crystal & symmetry & case & method & remark & result & observed \\
\hline
WMoSSe3 & - & In substituting for W in a sheet, 1 in 6 & r2SCAN+rVV10 & doubtful & electron affinity 5.19 eV & - \\
In2TeSe & Cm & sheet, 2 layers & rVV10 & - & conduction-band effective mass 0.35 m_e & - \\
Pd2Ge & P31m & V substituting for Pd (11-fold site), 1 in 18 & WC & - & mean density of states in a window of roughly ±0.4 eV centred on EF 0.343 states/eV per atom; spin polarisation near the Fermi level 20.04 %; net spin magnetization integrated over the cell 2.966 Bohr magnetons; maximum spin magnetic moment on a single atom 2.342 Bohr magnetons & - \\
Co2Ni7Pt2 & C2/m, No. 12 & (110) slab, 9.7 Å thin film & r²SCAN & - & surface energy per unit area 2.50 J m-2 & - \\
Ag5AuGe2 & Amm2, No. 38 & - & r2SCAN-L & - & calculated band gap 0.00 eV & - \\
Ca6O8V & Fm-3m, No. 225 & Cu(Ca) center, 1-in-12 replacement & HSE & - & net spin magnetization integrated over the cell 1 Bohr magnetons; maximum spin magnetic moment on a single atom 0.495 Bohr magnetons & - \\
NbSSe7W3 & Pm, No. 6 & V(W)^0 center (site 1 of 3), relative to the pure elements, supercell of 24 atoms & r²SCAN & doubtful: it includes the strain energy of another functional's geometry & defect formation enthalpy ΔHf 3.64 eV & - \\
BaSe3 (barium triselenide) & Pc, No. 7 & Sb(Se) center (site 3 of 3), 1-in-24 replacement & GGA-PBEsol & doubtful & energy of substitution 0.78 eV & - \\
BrHHfSe & R3m, No. 160 & nanosheet, number of layers: 1 & r2SCAN+SOC & doubtful & electron affinity 3.94 eV & - \\
Al5As2InN4 & R3, No. 146 & V(As)^0 center (next to 4 Al), relative to the pure elements, supercell of 48 atoms & GGA-PBEsol & - & defect formation enthalpy ΔHf 2.50 eV & - \\
Al2BrClS2 & Cm, No. 8 & V(Br)^0 center, supercell size: 36 atoms & revTPSS & - & net spin magnetization integrated over the cell 1 Bohr magnetons; maximum spin magnetic moment on a single atom 0.219 Bohr magnetons & - \\
MnS (manganese sulfide) & I-4m2, No. 119 & - & v2-sregTM & - & maximum spin magnetic moment on a single atom 4.158 Bohr magnetons & MnS (α, Fm-3m): ordered moment 5 μB (for Mn, low temperature, neutron diffraction) \\
Al3CuNiRu & P3m1, No. 156 & V(Cu)^0 center, relative to the pure elements, supercell of 36 atoms & GGA-PBEsol & - & defect formation enthalpy ΔHf 0.40 eV & - \\
AuBa2Sr6 & Fm-3m, No. 225 & - & GGA-PBEsol & doubtful & mean density of states in a window of roughly ±0.2 eV centred on EF 1.217 states/eV per atom & - \\
Ag4Bi3Mg4Sb & I4mm, No. 107 & - & r²SCAN & - & mean density of states in a window of roughly ±0.4 eV centred on EF 0.169 states/eV per atom; mixing energy relative to MgAgBi and MgAgSb in the P4/nmm structure 4.439 meV/atom & - \\
H4IP & P4/nmm, No. 129 & - & r2SCAN+D3(BJ) & - & lattice constant a 6.258 Å; lattice parameter c 4.625 Å & a = 6.35, c = 4.64 Å (PbO type) \\